Computed values

DD-PBE0 on HSE06 geometries gives chlorine incorporated on the carbon sublattice next to antisite silicon on the carbon sublattice in 4H-silicon carbide (P6$_3$mc) (4H polytype, charge +2, spin 1/2, on the hexagonal site of C and the quasi-cubic site of C, about Cs symmetry, nucleus: Si with 4 C at 1.88 to 1.89 Å and 1 Si at 2.64 Å, 2.64 Å from the atom with the most spin, mean of 2 alike) a net spin on the atom (in its Voronoi cell) of 0.045 electrons.
DD-PBE0 on HSE06 geometries predicts that scandium incorporated on the hafnium sublattice next to scandium incorporated on the hafnium sublattice in m-hafnia (charge -1, spin 1/2, about C1 symmetry, nucleus: Sc with 7 O at 2.06 to 2.26 Å, part of the defect, 2.14 Å from the atom with the most spin) (remark: this charge is never the stable one) has a net spin on the atom (in its Voronoi cell) of -0.011 electrons.
DD-PBE0 on HSE06 geometries gives Au on Si's site next to interstitial Cr in diamond cubic Si (Fd-3m) (charge -1, spin 2, about Cs symmetry, nucleus: Si with 4 Si at 2.32 to 2.44 Å and 1 Cr at 2.49 Å, 2.49 Å from the atom with the most spin, mean of 2 alike) (remark: sensitive to the k-mesh) a net spin on the atom (in its Voronoi cell) of 0.113 electrons.